{"formula": "ZrCu₂P₂", "sg": "P-3m1", "xc": "DFT (r2SCAN)", "D_calc [g/cm3]": 6.04, "energy above the convex hull of competing phases [meV/atom]": -79, "energy of cohesion [eV atom⁻¹]": 4.83, "density of states at the Fermi energy [per eV per atom]": 0.11}
{"formula": "LiLuAl₂", "sg": "Fm-3m", "xc": "DFT (r2SCAN)", "D_calc [g/cm3]": 5.14, "energy above the convex hull of competing phases [meV/atom]": 180, "energy of cohesion [eV atom⁻¹]": 3.50, "density of states at the Fermi energy [per eV per atom]": 0.24}
{"formula": "K₃BP₂", "sg": "C2/c", "xc": "r²SCAN+rVV10", "D_calc [g/cm3]": 1.86, "energy above the convex hull of competing phases [meV/atom]": -90, "energy of cohesion [eV atom⁻¹]": 3.24, "expt.": "K3BP2 (monoclinic): density = 1.802 g/cm³ (single crystal, X-ray density)"}
{"formula": "PdAgH2", "sg": "R-3m", "case": "no spin", "xc": "DFT (r2SCAN)", "D_calc [g/cm3]": 8.87, "energy of cohesion [eV atom⁻¹]": 2.89, "density of states at the Fermi energy [per eV per atom]": 0.131}
{"formula": "Pt2GaRhTe2", "sg": "R3m", "xc": "r²SCAN+D4", "D_calc [g/cm3]": 10.62, "density of states at the Fermi energy [per eV per atom]": 0.30}
{"formula": "CuSe2Cl", "sg": "I212121", "xc": "r²SCAN+rVV10", "D_calc [g/cm3]": 4.47, "energy above the convex hull of competing phases [meV/atom]": 94, "energy of cohesion [eV atom⁻¹]": 3.00}
{"formula": "RaC4O4", "sg": "I41/a", "xc": "DFT (r2SCAN)", "D_calc [g/cm3]": 4.40, "energy above the convex hull of competing phases [meV/atom]": 357, "energy of cohesion [eV atom⁻¹]": 6.01}
{"formula": "LaOsH₆", "sg": "P-1", "xc": "DFT (r2SCAN)", "D_calc [g/cm3]": 7.20, "energy above the convex hull of competing phases [meV/atom]": 200, "energy of cohesion [eV atom⁻¹]": 3.51}
{"formula": "LaAu₄", "sg": "I4/mmm", "xc": "DFT (r2SCAN)", "D_calc [g/cm3]": 14.16, "energy of cohesion [eV atom⁻¹]": 4.16, "density of states at the Fermi energy [per eV per atom]": 0.30}
{"formula": "BaSn2OF4", "sg": "I4/mmm", "xc": "r²SCAN+rVV10", "D_calc [g/cm3]": 5.68, "energy above the convex hull of competing phases [meV/atom]": 119, "energy of cohesion [eV atom⁻¹]": 4.73}
{"formula": "Be₂Ti₃N₄", "sg": "R-3m", "xc": "DFT (PBE)", "D_calc [g/cm3]": 4.60, "energy above the convex hull of competing phases [meV/atom]": 213, "energy of cohesion [eV atom⁻¹]": 6.17, "density of states at the Fermi energy [per eV per atom]": 0.32}
{"formula": "Hg₃S₂I₂", "sg": "Imma", "xc": "r²SCAN+rVV10", "D_calc [g/cm3]": 6.98, "energy above the convex hull of competing phases [meV/atom]": -14, "energy of cohesion [eV atom⁻¹]": 1.91, "expt.": "density = 7.045 g/cm³ (orthorhombic, X-ray density)"}
{"formula": "Li₂CaGe₂", "sg": "R-3m", "xc": "r²SCAN+rVV10", "D_calc [g/cm3]": 3.32, "energy above the convex hull of competing phases [meV/atom]": 20, "energy of cohesion [eV atom⁻¹]": 3.25, "density of states at the Fermi energy [per eV per atom]": 0.19}
{"formula": "LiPd₂Cu", "sg": "P4/mmm", "xc": "DFT (PBEsol)", "D_calc [g/cm3]": 9.17, "density of states at the Fermi energy [per eV per atom]": 0.45}
{"formula": "Pb₂Re(CN)₅", "sg": "Imm2", "xc": "r²SCAN+rVV10", "D_calc [g/cm3]": 4.64, "energy above the convex hull of competing phases [meV/atom]": 303, "energy of cohesion [eV atom⁻¹]": 5.63}
{"formula": "Pt3Cd", "sg": "Cmmm", "xc": "DFT (r2SCAN)", "D_calc [g/cm3]": 18.10, "energy above the convex hull of competing phases [meV/atom]": -12, "energy of cohesion [eV atom⁻¹]": 4.77, "density of states at the Fermi energy [per eV per atom]": 0.80}
{"formula": "Mo₂PoO₈", "sg": "P-3m1", "xc": "r²SCAN+D4", "D_calc [g/cm3]": 5.21, "energy above the convex hull of competing phases [meV/atom]": 38}
{"formula": "Li₄Ge₅O₁₂", "sg": "C2/c", "xc": "DFT (r2SCAN)", "D_calc [g/cm3]": 4.79, "energy above the convex hull of competing phases [meV/atom]": 5, "energy of cohesion [eV atom⁻¹]": 4.84}
{"formula": "lithium bismuthate", "sg": "R3c", "xc": "DFT (r2SCAN)", "D_calc [g/cm3]": 7.58, "energy above the convex hull of competing phases [meV/atom]": 9, "energy of cohesion [eV atom⁻¹]": 3.81}
{"formula": "NaLiTl", "sg": "Cmcm", "xc": "DFT (r2SCAN)", "D_calc [g/cm3]": 5.34, "energy above the convex hull of competing phases [meV/atom]": 55, "energy of cohesion [eV atom⁻¹]": 1.74, "density of states at the Fermi energy [per eV per atom]": 0.32}
{"formula": "Tc2AlSi2", "sg": "I4/mmm", "xc": "DFT (PBEsol)", "D_calc [g/cm3]": 7.06, "density of states at the Fermi energy [per eV per atom]": 0.83}
{"formula": "LiICl4", "sg": "C2/c", "xc": "r²SCAN+D4", "D_calc [g/cm3]": 3.01, "energy above the convex hull of competing phases [meV/atom]": 7}
{"formula": "CdSnTeO₆", "sg": "P312", "xc": "DFT (r2SCAN)", "D_calc [g/cm3]": 6.50, "energy above the convex hull of competing phases [meV/atom]": 28, "energy of cohesion [eV atom⁻¹]": 4.05}
{"formula": "CaBi2SnI4", "sg": "P-3m1", "xc": "r²SCAN+rVV10", "D_calc [g/cm3]": 5.64, "energy above the convex hull of competing phases [meV/atom]": 32, "energy of cohesion [eV atom⁻¹]": 2.93}